DFT results

At the r²SCAN level, DyCrB4 (space group Pbam) shows a formation energy of -0.7 eV atom⁻¹.